At the GGA-PBEsol level, hexagonal trisodium phosphide (-2% isotropic strain within the (0001) plane) shows a wavenumber of the lowest-lying optical phonon at the Brillouin zone centre (negative if imaginary) of 83.67 1/cm.

At the GGA-PBEsol level, TaV3 in Fm-3m shows a longitudinal acoustic velocity (polycrystalline average) of 5.053 km s⁻¹, an aggregate shear-wave velocity V_S of 2.017 km s⁻¹ and a Debye temperature from elastic constants of 280.9 K.